First-principles data

Compound  Case  Theory  Remark  ΔE‡_elec(gas) contribution to ΔG‡ (25 °C) [kJ/mol]  Contribution of implicit solvation to the free energy of activation at 25 °C [kJ/mol]  ΔZPE‡ at 25 °C [kJ/mol]  Thermal enthalpy contribution to the Gibbs free energy of activation at 25 °C [kJ/mol]  −TΔS contribution to ΔG‡ at 25 °C [kJ/mol]
the aqueous cleavage of the Si-O bond of Si-OH at a corner of the cage Si4O6, whose other corners bear H (a cluster model of SiO2) by HF2⁻  3 further explicit waters, etchant at 1 mol/L, associative path  ωB97M-V/SMD//B3LYP-D4  this method missed its lab check  -33.4  60.9  0.0  -1.7  3.3
breaking of the Cd-S bond in a cluster model of CdS, Cd(OH)(H$_{2}$O)$_{2}$-SH, on reaction with HBr in the aqueous phase  explicit solvation by 3 extra waters, 1 molar etchant in preassociated form, bond from metal to entering group formed first  ωB97M-V/SMD//B3LYP-D4  this method missed its lab check; the metal has fewer neighbors than in many solids, so may react far more easily than its film; the metal may hold too few waters; ωB97M-V's barriers on metals are below measured ones  89.0  -27.8  -6.9  0.1  0.0
cleavage of the Si–O bond in the Al silicate model cluster SiF$_{3}$-OAl(OH)$_{2}$(H$_{2}$O) by aqueous OH⁻  associative pathway, 3 additional explicit waters, etchant concentration 1 mol/L  ωB97M-V/SMD//B3LYP-D4  this method missed its lab check; rough, as its top isn't a saddle; the metal has fewer neighbors than in many solids, so may react far more easily than its film; the metal may hold too few waters; forms with a further bridge, which can be much lower, were left out  41.2  17.0  -16.1  4.1  -11.0
breaking of the Si–N bond by two molecules of aqueous HF in a Si(NH$_{2}$)(OH)$_{2}$-NHSiH$_{3}$ cluster representing silicon nitride  1 M pre-complexed etchant, +3 explicit H2O, associative route  ωB97M-V/SMD//B3LYP-D4  this method missed its lab check; probably overstates the barrier, as another protonated group would leave first; ωB97M-V's Si-N barriers are far below those from measured etch rates  67.7  -37.9  -5.7  -4.2  9.8
breaking of the Si-N bond of the SiN_x model cluster Si(NH$_{2}$)$_{2}$(OH)-NH$_{2}$ by the H$_{3}$PO$_{4}$/H$_{3}$O⁺ pair in water  1 M pre-complexed etchant, +3 explicit H2O, associative route  ωB97M-V/SMD//B3LYP-D4  this method missed its lab check; ωB97M-V's Si-N barriers are far below those from measured etch rates  58.4  0.8  -13.4  4.6  -10.5
the aqueous cleavage of the Si-N bond of SiCl(OH)2-NHSiH3 (a cluster model of nitride with leftover Cl) by HF with H3PO4  3 further explicit waters, etchant at 1 mol/L, its parts already together, associative path  ωB97M-V/SMD//B3LYP-D4  this method missed its lab check; ωB97M-V's Si-N barriers are far below those from measured etch rates  -63.8  39.2  14.8  -2.1  59.5
the aqueous cleavage of the Si-H bond of Si(GeH3)3-H (a cluster model of SiGe) by NH2O⁻  3 further explicit waters, etchant at 1 mol/L, associative path  ωB97M-V/SMD//B3LYP-D4  this method missed its lab check  3.6  28.0  -6.6  3.7  47.1
aqueous oxidation of the Si-H bond of Si-H on the dimer of a nine-atom cage cut from Si(100) and capped with H (a cluster model of silicon) by H2O2 with F⁻  3 extra explicit H2O, preassociated etchant at 1 mol/L, multistep oxidation  ωB97M-V/SMD//B3LYP-D4  this method missed its lab check  1.3  85.8  -8.7  1.8  50.7
aqueous-phase scission of the Si-C linkage by F⁻ in the Si(OH)$_{3}$-CH$_{3}$ cluster representing a low-κ organosilicate dielectric  associative pathway, 6 additional explicit waters, etchant concentration 1 mol/L  ωB97M-V/SMD//B3LYP-D4  this method missed its lab check  37.4  67.8  -2.5  0.1  50.5
acid-hydrolytic rupture of the Si–N linkage of Si(NH$_{2}$)$_{3}$-NH$_{2}$ (a molecular model of silicon nitride) by H$_{3}$O⁺ in aqueous media  associative pathway, 6 additional explicit waters, etchant concentration 1 mol/L  ωB97M-V/SMD//B3LYP-D4  this method missed its lab check; ωB97M-V's Si-N barriers are far below those from measured etch rates  24.5  42.0  -19.7  5.7  -13.7
F⁻-mediated splitting of Si(OH)$_{2}$F-OSiH$_{3}$ (SiO$_{2}$ model cluster) at its Si–O bond under aqueous conditions  associative pathway, 2 additional explicit waters, etchant concentration 1 mol/L  ωB97M-V/SMD//B3LYP-D4  this method missed its lab check  34.9  28.8  -7.1  0.0  -1.7
aqueous oxidation of the Ge-H bond of GeH3-H by peracetic acid with HF  extra explicit H2O: 3, etchant: 1 M and preassociated, oxidation: single-step  ωB97M-V/SMD//B3LYP-D4  this method missed its lab check; B3LYP-D4 and ωB97M-V disagree, so the saddle may be misplaced; probably too high, as this functional overestimates saddles with a long O-O bond; ωB97M-V's barriers for Ge and SiGe are far above those from measured etch rates  104.6  -2.3  -6.0  1.3  38.7